{"formula": "LiV₂N₃(101̄) surface", "sg": "C2/m, no. 12", "xc": "r²SCAN", "work function [eV]": 3.97}
{"formula": "Li₃SrPd(100) surface", "sg": "P2₁/m, no. 11", "xc": "r²SCAN", "work function [eV]": 2.62}
{"formula": "CaW₃O₉(102) surface", "sg": "P2₁/m, no. 11", "xc": "r²SCAN", "work function [eV]": 3.99}
{"formula": "TiTaSi(101) surface", "sg": "Fddd, no. 70", "xc": "r²SCAN", "work function [eV]": 4.40}
{"formula": "Ti₂TaSn(210) surface", "sg": "Fm3̄m, no. 225", "xc": "r²SCAN", "work function [eV]": 3.77}
{"formula": "Fe₅Ga₂Si(112) surface", "sg": "I4/mmm, no. 139", "xc": "r²SCAN", "work function [eV]": 4.29}
{"formula": "NaPd5Si2", "sg": "Immm", "case": "(100) surface", "xc": "r²SCAN", "work function [eV]": 4.28}
{"formula": "Mn₄Al₅(010) surface", "sg": "C2/m, no. 12", "xc": "r²SCAN", "work function [eV]": 4.47}